According to r²SCAN, the (114) surface of Mn3Co4Al (I4/mmm) has a r²SCAN adsorption energy of CO of -2.02 eV, a r²SCAN ΔE_ads(C) of 1.19 eV and an E_ads(C) − E_ads(CO) (r²SCAN) of 3.21 eV.
At the r²SCAN level, the (010) surface of KSbSe2 (P-1) shows a r²SCAN adsorption energy of CO of -0.15 eV.